## Mg4Pt2PdAu (R-3m)
DFT (LDA) results
formation energy: -0.76 eV per atom

## CdScAlS2Te2 (C2)
PET-OMat-S (machine-learned potential) results
formation energy: -0.89 eV per atom